Crystal	Case	Functional	Remark	Highest occupied level of the slab relative to the vacuum level before the reaction [eV]	Slab LUMO energy relative to vacuum before the reaction step [eV]	Δμ_z per cell at the TS relative to the surface before reaction (z along the outward normal) [e Å]
α-cristobalite SiO2(101) surface with 4.9 single silanol groups/nm²	reaction In-O-H* + InMe3 → In-O-InMe2* + CH4 (next cycle's ligand exchange; following O-H* + InMe3 → O-InMe2* + CH4 and then O-InMe2* + H2O → O-InMe(OH)* + CH4 and then O-InMe(OH)* + H2O → O-In(OH)2* + CH4; the grafted In is bonded to one O and one OH of the surface), computational cell spanning 1.63 nm^2	r2SCAN+rVV10	the reference surface relaxed to a lower form; the starting fragment isn't quite the equation's	-7.70	-2.44	-0.01